DFT results

Task: estimate the HSE06 result for the Al_Hf–V_O center in hafnium(IV) oxide (Pca21, #29) (ground-state configuration in each charge state) (remark: not checked against measurements).
Answer: min eig(Pij), elastic dipole tensor, q = -1, EF − E_VBM = 0 (positive for expansion) -14.4 eV, elastic dipole P_mid (intermediate eigenvalue, positive for outward expansion of the crystal), charge -1, EF = VBM -10.7 eV and largest principal value of the elastic dipole tensor in charge state -1 with the Fermi level at the VBM (positive for lattice expansion) 0.1 eV

Q: What does HSE06 give for interstitial Sn in 3C-SiC (F-43m) (in the lowest form on its migration path) (remark: a rival form or path lies close; not checked against measurements)?
A: The min eig(Pij), elastic dipole tensor, q = +4, EF − E_VBM = 0 (positive for expansion) is 27.4 eV, the elastic dipole P_mid (intermediate eigenvalue, positive for outward expansion of the crystal), charge +4, EF = VBM is 27.7 eV and the largest principal value of the elastic dipole tensor in charge state +4 with the Fermi level at the VBM (positive for lattice expansion) is 27.7 eV.

Task: estimate the DD-r²SCAN result for the point defect Zn_Ga in indium gallium zinc oxide (P2/m, #10) (chemically ordered cations, lowest-energy relaxed structure in each charge state) (remark: not checked against measurements).
Answer: min eig(Pij), elastic dipole tensor, q = -1, EF − E_VBM = 0 (positive for expansion) -0.3 eV, elastic dipole P_mid (intermediate eigenvalue, positive for outward expansion of the crystal), charge -1, EF = VBM 3.2 eV and largest principal value of the elastic dipole tensor in charge state -1 with the Fermi level at the VBM (positive for lattice expansion) 5.8 eV

Q: What does DD-r²SCAN give for the point defect Os_i in diamond cubic elemental silicon (Fd-3m, #227) (ground-state configuration in each charge state)?
A: The min eig(Pij), elastic dipole tensor, q = +1, EF − E_VBM = 0 (positive for expansion) is 0.2 eV, the elastic dipole P_mid (intermediate eigenvalue, positive for outward expansion of the crystal), charge +1, EF = VBM is 0.2 eV and the largest principal value of the elastic dipole tensor in charge state +1 with the Fermi level at the VBM (positive for lattice expansion) is 2.8 eV.

Task: estimate the r²SCAN result for the Si_Al–N_i center in wurtzite aluminium nitride (ground-state configuration in each charge state) (remark: not checked against measurements).
Answer: lowest principal elastic dipole moment at charge 0 (positive sign: defect expands the lattice) 3.7 eV, middle principal value of the elastic dipole tensor Pij at q = 0 (positive = expands the crystal) 4.1 eV and highest principal component of the elastic dipole tensor, P_max (charge state 0, positive for expansion of the host) 20.7 eV

Task: estimate the DD-r²SCAN result for the point defect As_Ga in CuAu-I ordered In0.5Ga0.5As (P-4m2, #115) (atomically ordered alloy, global-minimum geometry for each charge state q) (remark: not checked against measurements).
Answer: min eig(Pij), elastic dipole tensor, q = +1, EF − E_VBM = 0 (positive for expansion) 1.9 eV, elastic dipole P_mid (intermediate eigenvalue, positive for outward expansion of the crystal), charge +1, EF = VBM 5.1 eV and largest principal value of the elastic dipole tensor in charge state +1 with the Fermi level at the VBM (positive for lattice expansion) 5.1 eV

Task: estimate the r²SCAN result for the point defect Nb_Al in α-aluminum(III) oxide (ground-state configuration in each charge state) (remark: not checked against measurements).
Answer: min eig(Pij), elastic dipole tensor, q = +2, EF − E_VBM = 0 (positive for expansion) 10.4 eV, elastic dipole P_mid (intermediate eigenvalue, positive for outward expansion of the crystal), charge +2, EF = VBM 10.4 eV and largest principal value of the elastic dipole tensor in charge state +2 with the Fermi level at the VBM (positive for lattice expansion) 25.4 eV

Q: What does GGA-PBEsol give for the point defect P_i in magnesium monoxide (Fm-3m, #225) (at the energy minimum of the migration path) (remark: a rival form or path lies close; not checked against measurements)?
A: The min eig(Pij), elastic dipole tensor, q = +3, EF − E_VBM = 0 (positive for expansion) is 27.3 eV, the elastic dipole P_mid (intermediate eigenvalue, positive for outward expansion of the crystal), charge +3, EF = VBM is 27.3 eV and the largest principal value of the elastic dipole tensor in charge state +3 with the Fermi level at the VBM (positive for lattice expansion) is 39.9 eV.